DFT results

ion-pair process [LiI]2(g) + e⁻ → LiI⁺(g) + LiI⁻(g) + e⁻; PBE0-D3(BJ)//ωB97X-D3(BJ) (remark: not checked against measurements); thermochemical threshold Eth(0 K) 9.36 eV
gas-phase dissociative electron attachment e⁻ + RuCpH → RuCp + H⁻; CCSD(T)//ωB97X-D3(BJ) (remark: not checked against measurements; some of this molecule's thresholds have a large triples correction); thermochemical threshold Eth(0 K) 2.57 eV
gas-phase reaction e + MoH(CO)2 → CO⁺ + MoH(CO) + 2e; PBE0-D3(BJ)//ωB97X-D3(BJ) (remark: not checked against measurements); thermochemical threshold Eth(0 K) 15.88 eV
gas-phase EI fragmentation pathway WO2F + e⁻ → WO2 + F⁺ + 2e⁻; PBE0-D3(BJ)//ωB97X-D3(BJ) (remark: not checked against measurements); thermochemical threshold Eth(0 K) 23.62 eV
gas-phase dissociative electron attachment e⁻ + tBu-amd → (CH3)3CNCNC(CH3)3 + CH3⁻, parent molecule: the neutral radical of the N,N'-di-tert-butylacetamidinato ligand; r2SCAN-D4//ωB97X-D3(BJ) (remark: not checked against measurements); thermochemical threshold Eth(0 K) 0.63 eV
gas-phase reaction e + Mo(CO)2(PF3) → CO⁺ + Mo(CO)(PF3) + 2e; ωB97M-V//ωB97X-D3(BJ) (remark: not checked against measurements; a ground state's spin is unsure); thermochemical threshold Eth(0 K) 16.67 eV
gas-phase dissociative electron attachment e⁻ + c-C6H12 → C6H11⁻ (SMILES [CH]1CCCCC1) + H, parent molecule: cyclohexane; r2SCAN-D4//ωB97X-D3(BJ) (remark: not checked against measurements); thermochemical threshold Eth(0 K) 4.07 eV
the gas-phase dissociative ionization e⁻ + Zr(O)H2 → Zr(O)H⁺ + H + 2 e⁻; ωB97M-V//ωB97X-D3(BJ) (remark: not checked against measurements); thermochemical threshold Eth(0 K) 9.97 eV